First-principles data

[scalar-relativistic CCSD(T)] isolated neutral Cl–Ti diatomic system, most stable electronic state found, E = 0 for the dissociated atoms (remark: not checked against measurements): interaction energy ΔE_int at 2 Å = -3.523 eV
[scalar-relativistic LDA] isolated neutral Tc–Cd diatomic system, most stable electronic state found, E = 0 for the dissociated atoms (remark: not checked against measurements): interaction energy ΔE_int at 1.4 Å = 39.85 eV, interaction energy ΔE_int at 1.5 Å = 26.70 eV, interaction energy ΔE_int at 1.6 Å = 17.63 eV, interaction energy ΔE_int at 1.8 Å = 6.861 eV, interaction energy ΔE_int at 2 Å = 2.138 eV, interaction energy ΔE_int at 2.2 Å = 0.259 eV
[scalar-relativistic LDA] isolated neutral S–Ge diatomic system, most stable electronic state found, E = 0 for the dissociated atoms (remark: not checked against measurements): interaction energy ΔE_int at 0.5 Å = 1004.2 eV, interaction energy ΔE_int at 0.6 Å = 554.6 eV, interaction energy ΔE_int at 0.7 Å = 312.9 eV, interaction energy ΔE_int at 0.8 Å = 187.4 eV, interaction energy ΔE_int at 0.9 Å = 117.7 eV, interaction energy ΔE_int at 1 Å = 75.49 eV
[scalar-relativistic PBE0] isolated neutral Na–Kr diatomic system, most stable electronic state found, E = 0 for the dissociated atoms (remark: not checked against measurements): interaction energy ΔE_int at 0.2 Å = 7612.1 eV, interaction energy ΔE_int at 0.25 Å = 4792.4 eV, interaction energy ΔE_int at 0.3 Å = 3143.0 eV, interaction energy ΔE_int at 0.35 Å = 2138.5 eV, interaction energy ΔE_int at 0.4 Å = 1509.6 eV, interaction energy ΔE_int at 0.45 Å = 1103.5 eV